Simulation summary

monoclinic Cs$_2$Sn$_2$BrCl$_5$ [#8] / LDA / direction-averaged hole mass m$_h$ (harmonic mean) 0.818 mₑ
B2 BaTe, pressurized to 6 GPa / r2SCANh / theoretical band gap E$_g$ 1.32 eV
V$_2$AlC MAX phase [#194] / PET-MAD-S 1.6 (machine-learned potential) (remark: without LO-TO splitting) / top zone-centre optical mode 699 cm^-1
monoclinic Hf$_2$Te$_3$Se [#8] / rVV10 / theoretical band gap E$_g$ 0.00 eV
hexagonal ScAlCO [#186] / PBEsol / lowest ω$_{opt}$(Γ) (< 0 if imaginary) 121.4 cm^-1 / mean κ$_{lat}$ (T = 300 K) 25.80 W/(m·K) / κ$_L$ perpendicular to c at 300 K 27.49 W/(m·K) / lattice thermal conductivity in the c direction at 300 K 22.43 W/(m·K) / orientation-averaged phonon thermal conductivity at 300 K for isotopically pure material 25.82 W/(m·K)
orthorhombic Cu$_2$SnTe$_3$ [#44] / r²SCAN (remark: without LO-TO splitting) / top zone-centre optical mode 185 cm^-1
hexagonal SrPtP [#187] / HISS / average volume per atom 21.8 Å³ per atom
cubic Ba$_2$TiSnO$_6$ [#225] / r²SCAN (remark: without LO-TO splitting) / top zone-centre optical mode 755 cm^-1
rhombohedral Ga$_3$Al$_2$P$_4$Sb [#160] / PET-OMAD-S (machine-learned potential) / polycrystalline shear modulus in the Voigt-Reuss-Hill approximation 36.84 GPa / Young's modulus (Voigt–Reuss–Hill average) 94.43 GPa / elastic stiffness coefficient c$_{11}$ 125.7 GPa / elastic stiffness coefficient c$_{12}$ 49.27 GPa / elastic stiffness coefficient c$_{13}$ 39.15 GPa / elastic stiffness coefficient c$_{33}$ 142.7 GPa
monoclinic CuAgB$_2$S$_2$Se$_2$ [#5], +1.6% equibiaxial strain in (010) / HSE06 / theoretical band gap E$_g$ 2.60 eV
BNbO4 [I-4] / LDA+U (remark: doubtful) / CBM effective mass 2.41 mₑ
trigonal CsNaCd$_2$Sb$_2$ [#164] / HSE06 / average volume per atom 33.1 Å³ per atom
tetragonal ZrNbRu [#107] / PET-MAD-S 1.6 (machine-learned potential) / polycrystalline shear modulus in the Voigt-Reuss-Hill approximation 80.99 GPa / Young's modulus (Voigt–Reuss–Hill average) 204.5 GPa / elastic stiffness coefficient c$_{11}$ 276.9 GPa / elastic stiffness coefficient c$_{12}$ 99.09 GPa / elastic stiffness coefficient c$_{13}$ 83.46 GPa / elastic stiffness coefficient c$_{33}$ 216.7 GPa
La3NOSeS [Cm] / r²SCAN / formation enthalpy -2.62 eV/atom
hexagonal TiSTe [#187], pressurized to 6 GPa / rVV10 / lowest ω$_{opt}$(Γ) (< 0 if imaginary) 37.47 cm^-1
monoclinic MgGeP$_2$O$_8$ [#12], uniaxial strain ε = -1% along [001] / r²SCAN / longest Mg–X distance (X = first-shell neighbor) 2.198 Å / average strain perpendicular to the loading direction 0.106 %